Computed values

Formula; Symmetry; Theory; Result
C₂₃H₁₄Br₂O; P-1; r2SCAN+rVV10; "conduction-band effective mass at 3° from the a axis 2.7 m_0; me* at 22° from the (010) plane normal 27 m_0; electron effective mass at 12° from [01−1] 49 m_0"
Ge₃Si₁₃; P1; DFT-r2SCAN; "electron mass in a direction 5° away from the perpendicular to the b–c plane 0.28 m_0; me* at 21° from the (010) plane normal 0.29 m_0; electron effective mass me* at 18° from c 0.30 m_0"
Ca₇Mg₂N₆; C2/m; DFT-r2SCAN; "electron effective mass at 19° from [10−1] 0.26 m_0; me* along b 0.36 m_0; electron effective mass at 22° from [101] 0.39 m_0"
RhSi₃P₃; P1; DFT-r2SCAN; "electron effective mass at 25° from [011] 0.23 m_0; electron effective mass at 22° from [110] 0.51 m_0; electron effective mass at 11° from [1−11] 0.89 m_0"
NaInSnSe4; I-4; r2SCAN+rVV10; "effective mass of conduction electrons within the a–b plane 0.28 m_0; effective electron mass in the c direction 0.39 m_0"
Mg2PdO4; Cmmm; DFT-r2SCAN; "effective electron mass in the c direction 0.82 m_0; me* along b 1.1 m_0; electron effective mass me* along the a direction 1.1 m_0"
NaBa3TaO6; R-3c; DFT-r2SCAN; "effective mass of conduction electrons within the a–b plane 1.5 m_0; effective electron mass in the c direction 0.60 m_0"
Hg2TcF6; P-1; DFT-r2SCAN; "electron effective mass at 9° from [11−1] 0.37 m_0; electron effective mass at 20° from [011] 1.4 m_0; electron mass in a direction 21° away from the perpendicular to the b–c plane 2.0 m_0"
GeRuSe; Pmn2₁; DFT-r2SCAN; "me* along b 0.54 m_0; electron effective mass me* along the a direction 0.72 m_0; effective electron mass in the c direction 2.7 m_0"
C₁₅H₁₂Cl₂O₂; P-1; r2SCAN+rVV10; "electron effective mass at 3° from [101] 5.3 m_0; me* at 6° from the (010) plane normal 23 m_0; conduction-band effective mass at 24° from the a axis 32 m_0"
iron(II) dihydrogen pyrophosphate; C2/c; r2SCAN+U; electron effective mass me* at 3° from c 35 m_0
Sr3In2P4; C2/c; r2SCAN+rVV10; "me* along b 0.28 m_0; effective electron mass in the c direction 0.59 m_0; electron effective mass me* along the a direction 0.85 m_0"